Calculated properties

r2SCAN+SOC run on trigonal Ti₂Pd₃In (P3̄m1, No. 164), Sc_Ti (next to 3 In, 8 Pd and 3 Ti), 1 out of 12 finished: density of states within about 0.4 eV of the Fermi energy = 0.823 states/eV per atom
r2SCAN meta-GGA run on monoclinic Ta₄MoSSe₉ (Cm, No. 8) finished: density of states within about 0.4 eV of the Fermi energy = 0.518 states/eV per atom